Computed values

RPBE//r2SCAN+rVV10 gives the etch step (*O)2Si(OH)2 + H2O(g) + H2O(g) → (*O)Si(OH)3 + *OH + H2O(g) (H2O breaking the Si-O back bond, with a second H2O as the proton's relay; once the site has reacted with 1 H2O) on amorphous SiO2 with 1.4 free OH per nm² (at the Si that starts bonded to O at 1.61, O at 1.62, O at 1.63 and O at 1.63 Å, whose 1.63 Å bond breaks, 1.45 nm² cell) (remark: not checked against measurements; a better way to the gas may need less; one patch of a glass that a learned potential made; one site of one small amorphous model; the surface is metastable, as it has a lower form) a desorption energy of the gas-phase product of 0.10 eV.